First-principles data

ZnGeN2 in R-3m / PET-OMAD-S+D3(BJ) (machine-learned potential) / frequency of the lowest Γ-point optical mode (negative values denote imaginary frequencies): 114.9 1/cm
CoRu4 in No. 164, constrained to the Ru4Ir lattice / LDA (VWN) / near-Fermi-level density of states (DOS, window half-width ≈ 0.2 eV): 0.998 states/eV per atom / degree of spin polarisation around E_F: -11.20 % / largest single-site spin moment (m_max): 1.606 μ_B